Within PET-OMat-S+D3(BJ) (machine-learned potential), spinel trisilicon tetranitride is found to have an energy relative to the P63/m structure of 85.22 meV/atom.